crystal	symmetry	system	theory	remark	result
MgBaH4	Cmcm	element: H, temperature: 600, vacancies: 2	PET-MAD, by classical dynamics	-	log10 H self-diffusivity (or upper limit) in MD simulations with a universal machine-learned force field at T = 600 K and 2% H-site vacancy concentration -6.39 cm²/s; log σ_ion (or upper bound) for H from uMLIP MD at T = 600 K and 2% H-site vacancy concentration -1.08 S/cm; activation energy of hydrogen self-diffusion with 2% vacancies on the hydrogen sublattice from molecular dynamics with a universal machine-learning interatomic potential 0.34 eV
BaNaH3	Pnma	element: H, temperature: 600, vacancies: 2	PET-MAD, by classical dynamics	-	log10 H self-diffusivity (or upper limit) in MD simulations with a universal machine-learned force field at T = 600 K and 2% H-site vacancy concentration -5.37 cm²/s; log σ_ion (or upper bound) for H from uMLIP MD at T = 600 K and 2% H-site vacancy concentration -0.19 S/cm
MgCs3H5	I4/mcm	element: H, temperature: 600, vacancies: 2	PET-MAD, by classical dynamics	an upper limit	log10 H self-diffusivity (or upper limit) in MD simulations with a universal machine-learned force field at T = 600 K and 2% H-site vacancy concentration -5.46 cm²/s; log σ_ion (or upper bound) for H from uMLIP MD at T = 600 K and 2% H-site vacancy concentration -0.67 S/cm